DFT results

Q: What does r2SCAN+rVV10 give for a neutral Te atom on As's site in adsorbate-free AlAs(110) (1.36 nm² surface cell) (remark: this method missed its lab check)?
A: The E$_{seg}$ (layer 6 → top layer), negative if favorable is -1.01 eV, the E$_{seg}$ (layer 6 → layer 2), negative if favorable is -0.37 eV, the E$_{seg}$ (layer 6 → layer 3), negative if favorable is -0.40 eV and the fourth-layer segregation energy, referenced to the sixth layer, negative if favourable is -0.24 eV.

Q: What does HSE06-D3(BJ)//r2SCAN+rVV10 give for a neutral P atom on As's site in clean GaAs(110) surface under −3.0% in-plane strain (1.27 nm² surface cell) (remark: r2SCAN+rVV10 missed its lab check)?
A: The E$_{seg}$ (layer 6 → top layer), negative if favorable is 0.23 eV, the E$_{seg}$ (layer 6 → layer 2), negative if favorable is 0.00 eV, the E$_{seg}$ (layer 6 → layer 3), negative if favorable is 0.04 eV and the fourth-layer segregation energy, referenced to the sixth layer, negative if favourable is 0.00 eV.

Q: What does rev-vdW-DF2//r2SCAN+rVV10 give for a neutral Cd atom on In's site in clean InP(110) (1.47 nm² cell) (remark: r2SCAN+rVV10 missed its lab check)?
A: The E$_{seg}$ (layer 6 → top layer), negative if favorable is -0.14 eV, the E$_{seg}$ (layer 6 → layer 2), negative if favorable is 0.01 eV, the E$_{seg}$ (layer 6 → layer 3), negative if favorable is -0.01 eV and the fourth-layer segregation energy, referenced to the sixth layer, negative if favourable is 0.00 eV.

Q: What does rev-vdW-DF2//r2SCAN+rVV10 give for a neutral Sn atom on Ga's site in adsorbate-free GaSb(110) (1.58 nm² surface cell) (remark: r2SCAN+rVV10 missed its lab check)?
A: The E$_{seg}$ (layer 6 → top layer), negative if favorable is -0.65 eV, the E$_{seg}$ (layer 6 → layer 2), negative if favorable is -0.16 eV, the E$_{seg}$ (layer 6 → layer 3), negative if favorable is -0.08 eV and the fourth-layer segregation energy, referenced to the sixth layer, negative if favourable is 0.03 eV.

Task: estimate the ωB97M-V//r2SCAN+rVV10 result for a neutral Y atom on Al's site in adsorbate-free AlN(10$\bar{1}$0) (1.23 nm² surface cell) (remark: r2SCAN+rVV10 missed its lab check).
Answer: E$_{seg}$ (layer 6 → top layer), negative if favorable -2.36 eV, E$_{seg}$ (layer 6 → layer 2), negative if favorable -0.38 eV and fourth-layer segregation energy, referenced to the sixth layer, negative if favourable -0.09 eV

Task: estimate the HSE06-D3(BJ)//r2SCAN+rVV10 result for a neutral Ca atom on In's site in adsorbate-free InN(10$\bar{1}$0) (1.61 nm² surface cell) (remark: r2SCAN+rVV10 missed its lab check; may include the trapping of the dopant's carrier).
Answer: E$_{seg}$ (layer 6 → top layer), negative if favorable -1.99 eV, E$_{seg}$ (layer 6 → layer 2), negative if favorable -0.51 eV, E$_{seg}$ (layer 6 → layer 3), negative if favorable -0.71 eV and fourth-layer segregation energy, referenced to the sixth layer, negative if favourable -0.51 eV

Task: estimate the ωB97M-V//r2SCAN+rVV10 result for a neutral Ga atom on In's site in adsorbate-free InAs(110) (1.57 nm² surface cell) (remark: r2SCAN+rVV10 missed its lab check).
Answer: E$_{seg}$ (layer 6 → top layer), negative if favorable 0.00 eV, E$_{seg}$ (layer 6 → layer 2), negative if favorable -0.01 eV, E$_{seg}$ (layer 6 → layer 3), negative if favorable -0.01 eV and fourth-layer segregation energy, referenced to the sixth layer, negative if favourable -0.01 eV

Q: What does HSE06-D3(BJ)//r2SCAN+rVV10 give for a neutral Cd atom on Ga's site in adsorbate-free GaSb(110) (1.58 nm² surface cell) (remark: r2SCAN+rVV10 missed its lab check; its electronic state is in doubt)?
A: The E$_{seg}$ (layer 6 → top layer), negative if favorable is -0.28 eV, the E$_{seg}$ (layer 6 → layer 2), negative if favorable is -0.17 eV, the E$_{seg}$ (layer 6 → layer 3), negative if favorable is -0.04 eV and the fourth-layer segregation energy, referenced to the sixth layer, negative if favourable is -0.02 eV.

Task: estimate the rev-vdW-DF2//r2SCAN+rVV10 result for a neutral O atom on As's site in clean GaAs(110) (1.35 nm² cell) (remark: r2SCAN+rVV10 missed its lab check; includes a rearrangement of the surface).
Answer: E$_{seg}$ (layer 6 → top layer), negative if favorable -0.94 eV, E$_{seg}$ (layer 6 → layer 3), negative if favorable 0.00 eV and fourth-layer segregation energy, referenced to the sixth layer, negative if favourable -0.09 eV